Simulation summary

With DFT-r2SCAN, we obtain for ZrNbHg6 [Amm2, orthorhombic] a ρ of 13.91 g/cc, a mean nearest-neighbour distance of 3.046 angstrom, a cell parameter a of 8.654 angstrom, a b-axis lattice constant of 6.190 angstrom, a c-axis length of 18.55 angstrom and an average distance from the Hg site to its 12 nearest neighbors of 3.082 angstrom.